{"formula": "MgZn₄O₅", "sg": "P3m1", "case": "interstitial H (Hᵢ)", "xc": "DFT-HSE06", "(0/1+) defect level above the top of the valence band [eV]": 2.67, "(0/1+) defect level below the bottom of the conduction band [eV]": 0.05}
{"formula": "In₃AlSb₄", "sg": "P4̄3m", "case": "In vacancy defect (Vac_In)", "xc": "r2SCAN+rVV10 with HSE06 band edges", "remark": "further charges may be stable", "number of unpaired spins in charge state +1": 0.00, "number of unpaired spins in charge state -2": 1, "number of unpaired spins in charge state -3": 0.00}
{"formula": "Gd₃Zn₁₁", "sg": "Immm", "case": "(100) surface, Gd₃Zn₁₁ termination above Gd₃Zn₁₁", "xc": "DFT-r2SCAN", "Gd magnetic moment (topmost sites, within atomic spheres) [μB]": 7.27}
{"formula": "B2 AuZn", "case": "(100) surface, a half layer of Au termination above Zn", "xc": "DFT-r2SCAN", "surface energy per unit area [J/m²]": 1.13}
{"formula": "orthorhombic BiB₃O₆", "case": "O-site N (N_O), site 4a at 0.02 0.87 0.73", "xc": "DFT-HSE06", "(0/1+) defect level above the top of the valence band [eV]": 0.91, "(0/1+) defect level below the bottom of the conduction band [eV]": 4.46, "(1−/0) defect level above the top of the valence band [eV]": 1.97, "(1−/0) defect level below the bottom of the conduction band [eV]": 3.40}
{"formula": "SiTe₂", "sg": "Ibam", "case": "(010) surface, Te termination above Si, from the bulk band edges", "xc": "DFT-HSE06", "IP [eV]": 5.45}
{"formula": "InAsSe3", "sg": "C2/m", "case": "Sn on In's site", "xc": "r2SCAN+rVV10 with HSE06 band edges", "number of unpaired spins in charge state +1": 0.00, "number of unpaired spins in charge state 0": 1, "number of unpaired spins in charge state -1": 0.00}
{"formula": "Sr5Ge2P6", "sg": "Pbam", "case": "(010) surface, ending in Sr over P", "xc": "r2SCAN+rVV10", "mean tensile surface stress (τ_11 + τ_22)/2 [N/m]": -0.2}
{"formula": "SiSe₂", "sg": "I4̄2d", "case": "Se-site As (As_Se)", "xc": "DFT-HSE06", "(0/1+) defect level above the top of the valence band [eV]": 0.35, "(0/1+) defect level below the bottom of the conduction band [eV]": 2.93, "(1−/0) defect level above the top of the valence band [eV]": 1.61, "(1−/0) defect level below the bottom of the conduction band [eV]": 1.66}
{"formula": "MnPt3O6", "sg": "Cmmm", "case": "(100) surface, ending in half a plane of O over half a plane of Pt, half a plane of O and MnPtO2, from the bulk band edges", "xc": "DFT-r2SCAN", "IP [eV]": 5.89}
{"formula": "GaGeO₃", "sg": "P3̄1m", "case": "O-site F (F_O)", "xc": "r2SCAN with HSE06 band edges", "number of unpaired spins in charge state +1": 0.00, "number of unpaired spins in charge state 0": 1, "number of unpaired spins in charge state -1": 0.00}
{"formula": "LaI₂F", "sg": "P6₃/mmc", "xc": "r2SCAN+rVV10", "volume [Å³/atom]": 31.1}
{"formula": "TlVO(SO₄)₂", "sg": "P2₁2₁2₁", "case": "vanadium-site Cr (Cr_V)", "xc": "DD-RSH-CAM", "remark": "further charges may be stable", "(1−/0) defect level above the top of the valence band [eV]": 3.59, "(1−/0) defect level below the bottom of the conduction band [eV]": 0.65}
{"formula": "Mg₂ZnS₃", "sg": "Cc", "case": "Mg vacancy defect (Vac_Mg), site 4a at 0 0.08 0", "xc": "r2SCAN with HSE06 band edges", "remark": "further charges may be stable", "number of unpaired spins in charge state +3": 1, "number of unpaired spins in charge state +2": 0.00, "number of unpaired spins in charge state -1": 1, "number of unpaired spins in charge state -2": 0.00}
{"formula": "NaNbS₂", "sg": "P6₃/mmc", "case": "(0001) surface, a half layer of Na termination above S, from the bulk band edges", "xc": "DFT-r2SCAN", "remark": "The ionisation energy lies outside the usual range, so it may be wrong", "IP [eV]": 1.77}
{"formula": "CaScO(AsO4)", "sg": "C2/c", "case": "(11-2) surface, ending in O over O and O, from the bulk band edges", "xc": "DFT-r2SCAN", "IP [eV]": 7.85}